Simulation summary

B2 PdCu [Pm-3m], -1.5% biaxial strain in the (110) plane / PET-OMAD-S (machine-learned potential) / strain-induced change in total energy 5.814 meV per atom / mean in-plane normal stress in the tension-positive convention -4.982 GPa
wurtzite Si0.5Ge0.5 [P63mc, no. 186], biaxial ε∥ = +2.4%, (0001) plane / SevenNet-l3i5 (machine-learned potential) / strain-induced change in total energy 11.45 meV per atom / mean in-plane normal stress in the tension-positive convention 3.330 GPa
AlB2N2P [P3m1], -0.75% biaxial strain in the (0001) plane / PBEsol / strain-induced change in total energy 1.596 meV per atom / mean in-plane normal stress in the tension-positive convention -3.670 GPa
trigonal Al2LaGe2 [P-3m1, no. 164], -1% strain applied along the [0001] axis / MACE-MPA-0 (machine-learned potential) / strain-induced change in total energy 0.432 meV per atom / σ (uniaxial, tension positive) -0.621 GPa